First-principles data

We ran r2SCAN+rVV10 with independent particles and G0W0's gap, at long wavelengths on rhombohedral cesium tribromogermanate (R3m) (gap: G0W0, wavelength: 1550, thickness: 500) and found that its index of refraction n(λ → ∞) at the independent-particle level is 2.15 and its long-wavelength birefringence in the independent-particle approximation is 0.022.
When SbSCl (antimony sulfochloride) (Pm) is calculated with HSE, the calculated smallest direct gap is 2.84 eV.
When Rb4UO5 (I4) is calculated with Slack's formula on r2SCAN's elastic constants, the Slack-model lattice thermal conductivity κL at 300 K is 1.2 W m-1 K-1.
We ran vdW-DF3-opt2 on Bi2CdPdO6 (R3) and found that its formation energy is -1.08 eV atom⁻¹.
When YBiMoO6 (Pca21) is calculated with r²SCAN, the high-frequency dielectric constant is 4.89, the minimum optical phonon frequency at q = 0 is 46 cm^-1, the maximum phonon frequency ω_max at Γ (with NAC) is 910 cm^-1 and the mean infrared-active phonon frequency is 104 cm^-1.
We ran r²SCAN on Tc2PH (P63/mmc) and found that its formation energy is -0.30 eV atom⁻¹.
We ran HSE on triclinic calcium arsenate fluoride apatite and found that its calculated smallest direct gap is 6.26 eV.
When monoclinic aluminum orthoniobate is calculated with r²SCAN, the theoretical density is 4.33 g/cm3, the energy relative to competing phases is -27 meV atom⁻¹ and the atomisation energy per atom is 6.64 eV atom⁻¹.
When RhIr3B (P3m1) is calculated with r²SCAN, the spin polarization of the current (negative for minority spin) is 0.0 %, the ωp,min over all directions is 3.85 eV, the maximum directional plasma frequency ωp,max is 7.50 eV, the resistivity scaling figure of merit ρ0 × λ is 6.8 10⁻¹⁶ Ω m², the (ρλ)_min (best transport axis) is 5.2 10⁻¹⁶ Ω m² and the highest ρλ among the transport axes is 17.5 10⁻¹⁶ Ω m².
When LiNiSb (P-3m1) is calculated with GGA-PBEsol, the magnetic moment is 0.00 μB/atom.
When Li7Cr2O6F3 (C2/m) is calculated with harmonic phonons (r2SCAN+U, with PBEsol+U's Born charges), the lowest ω_opt(Γ) (r2SCAN+U, < 0 if imaginary) is 144 cm^-1, the ω_max(Γ) (r2SCAN+U, no LO-TO splitting) is 692 cm^-1, the lowest vibrational frequency among modes that double the unit cell (r2SCAN with Hubbard U, negative for an unstable mode) is 74 cm^-1, the r2SCAN+U most negative phonon frequency (0 if no imaginary modes) is 0 cm^-1, the upper limit of the r²SCAN+U phonon spectrum is 742 cm^-1 and the average phonon frequency (r2SCAN+U) is 379 cm^-1.
When LiMg2Sn (I4/mmm) is calculated with r2SCAN, for the best-conducting or the mean polarisation, the lowest plasmon energy ħω_p (highest-conductivity or averaged polarization) is 12.31 eV.
We ran r2SCAN+rVV10 on PbGe4SiTe6 (P3m1) and found that its cell volume per atom is 27.9 A^3/atom.
When ordered TlI0.5Br0.5 (R-3m) is calculated with DD-r2SCANH with spin-orbit coupling, the calculated Eg is 2.89 eV.
When Sr3Ti4P2O6 (P4/mbm) is calculated with r²SCAN (remark: the magnetic order is undecided), the maximum atomic magnetic moment μ_max is 0.36 Bohr magnetons, the magnetization is 0.05 T, the magnitude of the spin polarisation P at the Fermi energy is 20 % and the energy change from FM to the most stable non-FM ordering is 0.5 meV per magnetic atom.
We ran r²SCAN on ordered Y2PbSn0.5Si0.5 (Amm2) and found that its cell volume per atom is 26.9 A^3/atom.
We ran r2SCAN+rVV10 on NaBa3SiSb (P21/m) and found that its theoretical density is 4.44 g/cm3 and its atomisation energy per atom is 3.30 eV atom⁻¹.
When Li4Al3Ge3O12I (P-43n) is calculated with r²SCAN (remark: without LO-TO splitting), the top zone-centre optical mode is 919 cm^-1.
We ran r²SCAN on NaCdAs (Pnma) and found that its electron effective mass is 0.04 m₀.
When W2B2Se5S (P3m1) is calculated with HSE, the calculated smallest direct gap is 2.19 eV.
We ran r²SCAN on N-phase sodium metaniobate and found that its dh is 13.9 pC/N, its lowest eigenvalue of the piezoelectric strain tensor d_3jk (field along polar axis 3) is -0.9 pC/N, its maximum shear-mode piezoelectric charge coefficient is 174.2 pC/N and its largest squared coupling factor of the thickness-shear mode is 65.3 %.
We ran HSE on half-Heusler ZrIrAs and found that its calculated smallest direct gap is 1.13 eV.
We ran HSE06+D3 on Li5ON (R3m) and found that its calculated Eg is 1.83 eV.
When TlP2N3F2 (Fdd2) (temperature: 300) is calculated with Boltzmann equation in PET-MAD, on a structure that the potential relaxed and DFT didn't, the coherence fraction κC/κL at 300 K (MLIP, BTE) is 13 %, the four-phonon scattering fraction for heat-carrying phonons at 300 K (BTE, MLIP) is 16 % and the phonon mean-free-path at a normalised accumulated thermal conductivity of 0.5 at 300 K (Peierls–Boltzmann equation, ML interatomic potential) is 5.0 nm.
We ran r²SCAN on LiCuAl2Si (R3m) (spin polarisation off) and found that its formation energy is 0.20 eV atom⁻¹.
When ScSeCl (Pmmn) is calculated with derived from perturbation theory for the dielectric response (r2SCAN), the nγ − nβ is 0.211.
When Hg3ScOF7 (P3m1) is calculated with r2SCAN+D4, the cell volume per atom is 14.9 A^3/atom.
We ran r²SCAN on LiPd (Cmcm) and found that its magnetic moment is 0.00 μB/atom.
When CaPb (Pm-3m) is calculated with r²SCAN, the magnetic moment is 0.00 μB/atom.
We ran GGA-PBEsol on LaNiC2 (Amm2) and found that its 300 K nanowire resistivity for a square cross section 8 nm on a side is 74.9 μΩ cm.
We ran HSE on Al2I3Br3 (P31m) and found that its calculated Eg is 3.04 eV.
We ran rev-vdW-DF2 on Mg3In2As4 (P-43m) and found that its cell volume per atom is 27.2 A^3/atom.